Calculated properties

- Mg₂HgTe₃ in Pnnm: DFT-HSE06 calculated energy band gap 1.94 eV
- Ga₆SnO₁₀F₂ in Cm: rev-vdW-DF2 calculated min. direct gap 2.07 eV
- Ti₂TaAuHgC₂ in P2/m: DFT-PBEsol mean atomic volume 13.8 A^3/atom
- Ru9Pt8Cu6Au4 in Cm, (001) surface, slab: large: DFT-r2SCAN H adsorption energy (r2SCAN) -0.08 eV, r2SCAN E_ad(OOH) 4.29 eV, r2SCAN adsorption energy of H relative to that of OOH -4.37 eV
- (010) WBAs surface in Cmcm: DFT-r2SCAN specific surface energy 0.11 J/m2
- α-lithium gallate: QSGW lowest direct quasiparticle bandgap at the QSGW level 8.42 eV; vs experiment: LiGaO2 (Pna21): band gap 5.2 eV
- aluminum selenide in Cc: DFT-r2SCAN density ρ 3.83 g cm⁻³, energy relative to competing phases -43 meV atom⁻¹, atomization energy per atom 3.96 eV per atom; vs experiment: density 3.91 g/cm³ (monoclinic); Al2Se3 (phase not stated): cohesive energy 3.93 eV per atom (heats of formation)
- Hf₂TaC₃ in P3̄m1: DFT-r2SCAN G 217 GPa, modulus of elasticity 516 GPa
- Cs4VMo3(SO4)8 in P-3: r2SCAN+U (remark: the magnetic order is undecided) magnetic moment per atom 0.23 μB per atom
- Ti₂AuB₃ in P3̄m1: DFT-r2SCAN density ρ 8.35 g cm⁻³, energy relative to competing phases 56 meV atom⁻¹, atomization energy per atom 6.11 eV per atom, electronic DOS g(E_F) 0.28 per eV per atom
- Ba9In3O2 in P-3m1: DFT-r2SCAN E_form -1.07 eV per atom
- Ti5Fe2Ru8Sn2Si3 in I4/mmm, (001) surface: r2SCAN+rVV10 specific surface energy 2.20 J/m2
- MgBeSi₂N₄ in Pc: DFT-HSE06 calculated min. direct gap 6.66 eV, density ρ 3.21 g cm⁻³, energy relative to competing phases 44 meV atom⁻¹
- (011) NiRh₂ surface in Immm: DFT-r2SCAN specific surface energy 2.41 J/m2
- GdBi₇MnGe₇Te₂₀ in Cm: r2SCAN+rVV10 density ρ 7.01 g cm⁻³, energy relative to competing phases 37 meV atom⁻¹, atomization energy per atom 3.17 eV per atom
- Ca₁₆Bi₁₂Sc₁₅TaS₂₀ in R3m: r2SCAN+rVV10 density ρ 5.15 g cm⁻³, energy relative to competing phases 81 meV atom⁻¹, atomization energy per atom 4.83 eV per atom, electronic DOS g(E_F) 0.17 per eV per atom
- (113̄) double perovskite Ca₂MgTeO₆ surface: DFT-r2SCAN specific surface energy 1.46 J/m2
- Mg4ZnO5 in C2/m: r2SCAN+rVV10 mean atomic volume 9.3 A^3/atom
- (001) Ni₃Be₂ surface in I4/mmm: DFT-r2SCAN molecular H₂O adsorption energy (DFT, r2SCAN) -0.61 eV
- mercury titanate in C2/m: DFT-r2SCAN magnetic moment per atom 0.00 μB per atom
- Cs15Ca16AuI16Br32 in Cm: r2SCAN0 E_form -2.14 eV per atom
- Ba₁₉Se₂₁ in P1̄: r2SCAN+rVV10 bulk modulus 38 GPa
- Y₂GeS₄ in Fd3̄m: DFT-HSE06 calculated energy band gap 1.87 eV
- Cd₂Zn₂PSeSBr in P222₁: DD-r2SCANH with spin-orbit coupling calculated energy band gap 2.43 eV
- NiIn3 in I4/mmm: DFT-r2SCAN density ρ 7.75 g cm⁻³, energy relative to competing phases 18 meV atom⁻¹, atomization energy per atom 3.10 eV per atom, electronic DOS g(E_F) 0.34 per eV per atom
- Bi₂Sc₃SbO₁₂ in P1̄: r2SCAN+rVV10 density ρ 6.52 g cm⁻³, energy relative to competing phases 31 meV atom⁻¹, atomization energy per atom 5.35 eV per atom
- NiGeS in Pca21: DFT-HSE06 calculated min. direct gap 0.57 eV, bandgap calculated with spin–orbit coupling (SOC) 0.38 eV
- (010) ordered Ta₀.₅Nb₀.₅ surface in Cmmm: DFT-r2SCAN specific surface energy 2.56 J/m2
- ferric molybdate in Pbcn: DFT-r2SCAN mean atomic volume 16.5 A^3/atom
- Hf₅Al₃C in P6₃/mcm: DFT-r2SCAN bulk modulus 124 GPa
- Hg3Cd5P16 in P1: r2SCAN+rVV10 magnetic moment per atom 0.00 μB per atom
- (010) Cs₈Na₄La₄H₈OF₁₄ surface in Pmm2: DFT-r2SCAN specific surface energy 0.26 J/m2